Computed values

| Formula | Space group | System | Theory | Result |
|---|---|---|---|---|
| PtZn | P-6m2 | at the lattice parameters of LiPt | BLYP | basal-plane resistivity scaling figure of merit (ρ_0λ) 7.724 10⁻¹⁶ Ω m²; c-axis resistivity–mean free path product 7.316 10⁻¹⁶ Ω m² |
| hexagonal tantalum diboride | - | - | LDA | basal-plane resistivity scaling figure of merit (ρ_0λ) 5.731 10⁻¹⁶ Ω m²; c-axis resistivity–mean free path product 5.566 10⁻¹⁶ Ω m² |
| TiHfCN | P4/mmm | at the lattice parameters of HfZrCN | r2SCAN | basal-plane resistivity scaling figure of merit (ρ_0λ) 11.84 10⁻¹⁶ Ω m²; c-axis resistivity–mean free path product 10.17 10⁻¹⁶ Ω m² |
| AlTa | P4/mmm | - | PBE | basal-plane resistivity scaling figure of merit (ρ_0λ) 15.88 10⁻¹⁶ Ω m²; c-axis resistivity–mean free path product 9.384 10⁻¹⁶ Ω m² |
| Ir2CoTi | P4mm | - | PBEsol | basal-plane resistivity scaling figure of merit (ρ_0λ) 8.265 10⁻¹⁶ Ω m²; c-axis resistivity–mean free path product 14.29 10⁻¹⁶ Ω m² |
| VWC2 | R3m | - | r2SCAN | basal-plane resistivity scaling figure of merit (ρ_0λ) 8.850 10⁻¹⁶ Ω m²; c-axis resistivity–mean free path product 9.366 10⁻¹⁶ Ω m² |
| TiHf2CN2 | P3m1 | - | PBEsol | basal-plane resistivity scaling figure of merit (ρ_0λ) 8.747 10⁻¹⁶ Ω m²; c-axis resistivity–mean free path product 12.25 10⁻¹⁶ Ω m²; VRH Poisson's ratio 0.220; longitudinal wave velocity of the polycrystalline aggregate 6.738 km s⁻¹; polycrystalline transverse sound velocity 4.036 km s⁻¹; Debye temperature (elastic) 597.6 K |
| TaMo2C2N | P-3m1 | - | r2SCAN | basal-plane resistivity scaling figure of merit (ρ_0λ) 6.398 10⁻¹⁶ Ω m²; c-axis resistivity–mean free path product 15.93 10⁻¹⁶ Ω m²; VRH Poisson's ratio 0.306; longitudinal wave velocity of the polycrystalline aggregate 7.041 km s⁻¹; polycrystalline transverse sound velocity 3.719 km s⁻¹; Debye temperature (elastic) 564.2 K |
| fcc metallic silver | - | under biaxial strain of -3% in the (001) plane, other dimensions fixed | PBEsol | basal-plane resistivity scaling figure of merit (ρ_0λ) 8.080 10⁻¹⁶ Ω m²; c-axis resistivity–mean free path product 8.033 10⁻¹⁶ Ω m²; strain energy per atom 25.84 meV per atom; average of the two in-plane principal stresses (tension taken as positive) -9.161 GPa |
| B2 ZnY | - | +3% [001] uniaxial strain, lateral dimensions fixed | PBEsol | basal-plane resistivity scaling figure of merit (ρ_0λ) 12.18 10⁻¹⁶ Ω m²; c-axis resistivity–mean free path product 9.667 10⁻¹⁶ Ω m²; strain energy per atom 5.251 meV per atom; uniaxial normal stress (compression negative) 2.584 GPa |
| hexagonal niobium diboride | - | - | PBE | basal-plane resistivity scaling figure of merit (ρ_0λ) 6.238 10⁻¹⁶ Ω m²; c-axis resistivity–mean free path product 6.042 10⁻¹⁶ Ω m² |
| rock-salt yttrium monoselenide | - | (001) in-plane biaxial strain of +2% | r2SCAN | basal-plane resistivity scaling figure of merit (ρ_0λ) 11.20 10⁻¹⁶ Ω m²; c-axis resistivity–mean free path product 10.50 10⁻¹⁶ Ω m²; strain energy per atom 12.73 meV per atom; average of the two in-plane principal stresses (tension taken as positive) 3.974 GPa |
| NbZrN2 | P-6m2 | - | PBEsol | basal-plane resistivity scaling figure of merit (ρ_0λ) 18.06 10⁻¹⁶ Ω m²; c-axis resistivity–mean free path product 8.109 10⁻¹⁶ Ω m² |
| nickeline (nickel monoarsenide) | P6_3/mmc | +1.5% uniaxial deformation along [0001] | r2SCAN | basal-plane resistivity scaling figure of merit (ρ_0λ) 8.776 10⁻¹⁶ Ω m²; c-axis resistivity–mean free path product 7.749 10⁻¹⁶ Ω m² |
| γ-TiAl | P4/mmm | - | PBEsol | basal-plane resistivity scaling figure of merit (ρ_0λ) 7.920 10⁻¹⁶ Ω m²; c-axis resistivity–mean free path product 10.45 10⁻¹⁶ Ω m² |
| TaW2C3 | P-6m2 | - | PBEsol | basal-plane resistivity scaling figure of merit (ρ_0λ) 10.65 10⁻¹⁶ Ω m²; c-axis resistivity–mean free path product 34.08 10⁻¹⁶ Ω m²; VRH Poisson's ratio 0.236; longitudinal wave velocity of the polycrystalline aggregate 6.715 km s⁻¹; polycrystalline transverse sound velocity 3.946 km s⁻¹; Debye temperature (elastic) 592.8 K |
| Ta2MoC3 | P-3m1 | - | PBEsol | basal-plane resistivity scaling figure of merit (ρ_0λ) 8.038 10⁻¹⁶ Ω m²; c-axis resistivity–mean free path product 8.277 10⁻¹⁶ Ω m²; VRH Poisson's ratio 0.248; longitudinal wave velocity of the polycrystalline aggregate 7.008 km s⁻¹; polycrystalline transverse sound velocity 4.057 km s⁻¹; Debye temperature (elastic) 608.8 K |
| ZrAlC2 | R-3m | at the lattice parameters of HfZrC2 | PBEsol | basal-plane resistivity scaling figure of merit (ρ_0λ) 8.063 10⁻¹⁶ Ω m²; c-axis resistivity–mean free path product 10.96 10⁻¹⁶ Ω m² |
| Ga2Au | Fm-3m | +3% [001] uniaxial strain, lateral dimensions fixed | r2SCAN | basal-plane resistivity scaling figure of merit (ρ_0λ) 10.71 10⁻¹⁶ Ω m²; c-axis resistivity–mean free path product 9.788 10⁻¹⁶ Ω m²; strain energy per atom 5.679 meV per atom; uniaxial normal stress (compression negative) 3.115 GPa |
| AlRu2Ti | P4/mmm | - | PBEsol | basal-plane resistivity scaling figure of merit (ρ_0λ) 10.87 10⁻¹⁶ Ω m²; c-axis resistivity–mean free path product 7.550 10⁻¹⁶ Ω m² |
| Al3CuCo | P3m1 | - | PBEsol | basal-plane resistivity scaling figure of merit (ρ_0λ) 12.93 10⁻¹⁶ Ω m²; c-axis resistivity–mean free path product 24.16 10⁻¹⁶ Ω m²; VRH Poisson's ratio 0.230; longitudinal wave velocity of the polycrystalline aggregate 7.168 km s⁻¹; polycrystalline transverse sound velocity 4.243 km s⁻¹; Debye temperature (elastic) 583.1 K |
| B2 RhAl | Pm-3m | -1% uniaxial strain along [111] | PBEsol | basal-plane resistivity scaling figure of merit (ρ_0λ) 16.77 10⁻¹⁶ Ω m²; c-axis resistivity–mean free path product 17.13 10⁻¹⁶ Ω m²; strain energy per atom 1.327 meV per atom; uniaxial normal stress (compression negative) -3.220 GPa |
| hcp elemental cadmium | P6_3/mmc | +1.6% [0001] uniaxial strain, lateral dimensions fixed | PBEsol | basal-plane resistivity scaling figure of merit (ρ_0λ) 12.18 10⁻¹⁶ Ω m²; c-axis resistivity–mean free path product 11.93 10⁻¹⁶ Ω m² |
| tetragonal LaC2 | I4/mmm | +2.4% biaxial strain in the (001) plane, other dimensions held | PBEsol | basal-plane resistivity scaling figure of merit (ρ_0λ) 14.92 10⁻¹⁶ Ω m²; c-axis resistivity–mean free path product 9.419 10⁻¹⁶ Ω m²; strain energy per atom 12.66 meV per atom; average of the two in-plane principal stresses (tension taken as positive) 4.824 GPa |
| hcp hafnium metal | P6_3/mmc | - | r2SCAN | basal-plane resistivity scaling figure of merit (ρ_0λ) 15.17 10⁻¹⁶ Ω m²; c-axis resistivity–mean free path product 12.23 10⁻¹⁶ Ω m² |
| MoWCSi | P3m1 | - | r2SCAN | basal-plane resistivity scaling figure of merit (ρ_0λ) 20.83 10⁻¹⁶ Ω m²; c-axis resistivity–mean free path product 11.32 10⁻¹⁶ Ω m² |
| W2TaMo | P4mm | at the lattice parameters of TiTaW2 | r2SCAN | basal-plane resistivity scaling figure of merit (ρ_0λ) 8.900 10⁻¹⁶ Ω m²; c-axis resistivity–mean free path product 9.140 10⁻¹⁶ Ω m² |
| WTa2N3 | P-6 | - | r2SCAN | basal-plane resistivity scaling figure of merit (ρ_0λ) 12.41 10⁻¹⁶ Ω m²; c-axis resistivity–mean free path product 17.48 10⁻¹⁶ Ω m²; VRH Poisson's ratio 0.306; longitudinal wave velocity of the polycrystalline aggregate 6.010 km s⁻¹; polycrystalline transverse sound velocity 3.175 km s⁻¹; Debye temperature (elastic) 472.5 K |
| ε-zirconium(II) hydride | I4/mmm | - | optB88-vdW | basal-plane resistivity scaling figure of merit (ρ_0λ) 20.43 10⁻¹⁶ Ω m²; c-axis resistivity–mean free path product 18.55 10⁻¹⁶ Ω m² |
| β-lanthanum metal | - | (001) in-plane biaxial strain of -2% | PBE | basal-plane resistivity scaling figure of merit (ρ_0λ) 7.735 10⁻¹⁶ Ω m²; c-axis resistivity–mean free path product 7.411 10⁻¹⁶ Ω m²; strain energy per atom 3.635 meV per atom; average of the two in-plane principal stresses (tension taken as positive) -0.816 GPa |
| InZr | P4/nmm | at the lattice parameters of ZrAg | PBEsol | basal-plane resistivity scaling figure of merit (ρ_0λ) 8.409 10⁻¹⁶ Ω m²; c-axis resistivity–mean free path product 14.60 10⁻¹⁶ Ω m² |
| hexagonal yttrium disilicide | - | - | PBEsol | basal-plane resistivity scaling figure of merit (ρ_0λ) 6.798 10⁻¹⁶ Ω m²; c-axis resistivity–mean free path product 11.12 10⁻¹⁶ Ω m² |